First-principles data

Calculations on In2Al2BP5 in Cm, no. 8 (-1.2% equibiaxial strain in (010)) with evGW0@r2SCAN yield a computed bandgap of 1.49 eV.
With DFT-r2SCAN, we obtain for Zr3PdNiCuAl3 in P-6, no. 174 a volume of 16.7 Å³/atom.